{"compound": "Fe₅PtPdNi₃", "space_group": "P4mm", "method": "PET-OMat-S (machine-learned potential)", "incompressibility [GPa]": 140}
{"compound": "TiIr₂", "space_group": "Cmcm", "method": "SevenNet-0 (machine-learned potential)", "remark": "doubtful: it relaxed to a cell whose proportions differ from the given one's by over 8%", "average volume per atom [Å^3/atom]": 15}
{"compound": "AuCuSb", "space_group": "P2₁3", "method": "HSE06 hybrid DFT", "remark": "doubtful: it includes the strain energy of another functional's geometry", "formation energy from the elements [eV per atom]": 0.0}
{"compound": "Sc3RhNi2Ge3", "space_group": "Amm2", "method": "AM05", "DOS within ~0.2 eV of E_F [states/eV per atom]": 0.510}
{"compound": "MoWRh2Co4", "space_group": "Amm2", "method": "MACE-MPA-0 (machine-learned potential)", "Hill-averaged shear modulus G_H [GPa]": 133.3, "aggregate Young's modulus Y (VRH) [GPa]": 342.8, "Poisson's ratio (Hill)": 0.286, "isotropic aggregate V_P [km s⁻¹]": 6.136, "speed of sound (shear waves, polycrystal) [km s⁻¹]": 3.357, "elastic Debye temperature θ_D [K]": 478.2}
{"compound": "Pt", "space_group": "R-3m", "system": "+2% biaxial strain in the (0001) plane", "method": "r2SCAN meta-GGA", "lattice strain perpendicular to the (0001) planes [%]": -2.616}
{"compound": "CsK₃Cl₈F₄", "space_group": "I4/mmm", "method": "DFT (PBEsol)", "remark": "doubtful", "reciprocal of the direction-averaged inverse hole effective mass [m_e]": 2.224}
{"compound": "L12 NbRu₃", "space_group": "Pm-3m", "system": "uniaxially strained by -2.4% along [110]", "method": "r2SCAN meta-GGA", "remark": "doubtful", "strain energy per atom [meV/atom]": 9.449}
{"compound": "Ir2Pd2SbAs", "space_group": "P4mm", "method": "r2SCAN meta-GGA", "density [g/cm^3]": 12.94, "⟨d_NN⟩ [Å]": 2.476, "lattice parameter along the a axis [Å]": 3.999, "lattice constant c [Å]": 6.370, "mean distance between the iridium site and the 12 closest atoms [Å]": 2.811}
{"compound": "Pb₂ZnSnS₄", "space_group": "Pmm2", "method": "HSE06 hybrid DFT", "remark": "doubtful: it includes the strain energy of another functional's geometry", "formation energy from the elements [eV per atom]": -0.4}
{"compound": "Mg₃IrO₆", "space_group": "R-3", "system": "(0001) plane strained biaxially by +1%", "method": "DFT (PBEsol)", "DOS within ~0.4 eV of E_F [states/eV per atom]": 0.620, "strain energy per atom [meV/atom]": 1.382, "average in-plane stress (tensile positive) [GPa]": 2.225}
{"compound": "Cs6OSe2", "space_group": "P-3m1", "method": "HSE06 hybrid DFT", "electron band mass [m_e]": 0.33}